α-cristobalite SiO₂(101) with a single-silanol density of 4.9 nm⁻², band of the O-H stretch of weakly hydrogen-bonded OH bonded to Si (the higher in wavenumber of 2 such; 2 modes per cell) at the reacting site before the step O-H* + Ru(EtCp)(dmpd) → O-Ru(EtCp)* + Hdmpd (dmpd = 2,4-dimethylpentadienyl), A_cell = 1.6 nm²; PBEsol (remark: not checked against measurements); infrared intensity (per cell, field normal to the surface) 3.4 km/mol
a-In-Ga-O (cation ratio In:Ga = 1:1), O atom (bonded to 3 In and 1 Ga; 3.59 Å from the defect) at an O vacancy (charge 0; the missing O was bonded to 2 In and 2 Ga; nearest metals In at 2.0 Å, Ga at 2.0 Å, Ga at 2.4 Å, In at 2.9 Å and In at 3.4 Å); HSE06 on r²SCAN geometries (remark: such values missed their lab check; a learned potential made the glass); quadrupole coupling C_Q of ¹⁷O -2.55 MHz
gas-phase reaction Ag(C5Me5) → Ag + C5Me5; a collision-limit estimate on PBE0-D3(BJ) (remark: not checked against measurements); log10 of an upper bound on the high-pressure rate constant in s⁻¹ (200 °C) 4.9; log10 of an upper bound on the high-pressure rate constant in s⁻¹ (300 °C) 6.9; log10 of an upper bound on the high-pressure rate constant in s⁻¹ (400 °C) 8.2
amorphous In2O3, In atom (bonded to 4 O; 3.90 Å from the defect) at an O vacancy (charge +2; the missing O was bonded to 4 In; nearest metals In at 2.2 Å, In at 2.6 Å, In at 2.7 Å, In at 2.8 Å and In at 3.6 Å); r2SCAN (remark: such values missed their lab check, which had only other elements; a learned potential made the glass; includes a lasting rearrangement of the glass); quadrupole coupling C_Q of ¹¹⁵In 282 MHz; field-gradient asymmetry η 0.82